First-principles data

Ba3Mo2O8 [C2], (20-1) surface by r²SCAN+U -> adsorption energy of H2O on a metal or metalloid ion -0.88 eV, adsorption energy of NH3 on a metal or metalloid ion -0.65 eV, adsorption energy of H2O on a metal or metalloid ion less that of NH3 -0.23 eV
orthorhombic Cr2Mo3O12 [Pbcn], (100) surface by r²SCAN+U -> adsorption energy of H2O on a metal or metalloid ion -1.18 eV, adsorption energy of NH3 on a metal or metalloid ion -1.68 eV, adsorption energy of H2O on a metal or metalloid ion less that of NH3 0.50 eV